According to RPBE//r2SCAN+rVV10, the etch step (*Si)SnF3 + HF(g) → *SiH + SnF4(g) (HF breaking the last Sn-Si back bond; once the site has reacted with 2 F2; Sn in place of the reacting Si atom) on Si(100)-(2×1):F with one F per dimer atom (1.18 nm² cell) (remark: not checked against measurements) has an initial-state adsorption energy E$_{ad}$ (negative for binding) of 0.00 eV.
At the r2SCAN+rVV10 level, the reaction N-H* + Mo(cht)(CO)3 → N-Mo(CO)3(cht·H)* (Mo(cht)(CO)3 = tricarbonyl(cycloheptatriene)molybdenum) on a-Si$_{3}$N$_{4}$ with 4.3 NH$_{2}$/nm² and 4.3 NH/nm² (1.16 nm² cell) (remark: its edge-sharing tetrahedra may be unusually reactive; one patch of a glass that a learned potential made; the slab has a lower form) shows a bond distance of the new H-C bond in the final state of 1.12 Å and a bond distance of the new Mo-N bond in the final state of 2.12 Å.